According to rMS-RPBEl, the (11-20) surface of InSnSb [P3m1] (6.4 Å film) has a vacuum work function of 3.80 eV.

According to LDA, the (10-10) surface of IrPd2Te6 [P-31m] (12.3 Å film) (remark: doubtful: it includes the strain energy of another functional's geometry) has a surface energy σ of 0.87 J/m2.

According to HSE06, the (010) surface of K2Li2HfSe4 [C2/m] (8.0 Å film) has a valence band maximum below the vacuum level of 4.88 eV.

According to r2SCAN, neutral interstitial O ($\mathrm{O_{i}}$) in La$_{4}$GeP$_{2}$Se [P2/m] (32 atoms/cell) has a displacement d$_{max}$ of the most displaced host atom of 0.244 Å.

According to PBEsol, a neutral Mn-on-Ge antisite (10-fold site) in Mn12Ge5 [R32] (34-atom cell) (remark: doubtful) has a density of electronic states g(E) within roughly 0.4 eV on either side of the Fermi level of 1.019 states/eV per atom, a spin polarization near the Fermi level of 3.65 %, a cell spin magnetic moment of 30.31 μ_B and a largest single-site spin moment (m$_{max}$) of 2.667 μ_B.

According to HSE06, the (001) AuSn$_{2}$ surface [C2/c] (film 10.7 angstroms in thickness) has a vacuum work function of 4.32 eV.

At the AM05 level, substitutional Sb on the Si site ($\mathrm{Sb_{Si}}$) in Mg$_{2}$Si [Pnma] (1 of 16 replaced) shows a density of electronic states g(E) within roughly 0.4 eV on either side of the Fermi level of 0.219 states/eV per atom.

At the PBEsol level, substitutional Ge on the Al site ($\mathrm{Ge_{Al}}$) in CsAlTe$_{2}$ [I4/mcm] (1 of 8 replaced) (remark: doubtful: the moment doesn't fit the electron count, so bands are partly filled on this k-mesh) shows a calculated largest gap near E$_{F}$ of 0.844 eV and a calculated gap between the highest occupied and lowest unoccupied levels of 0.000 eV.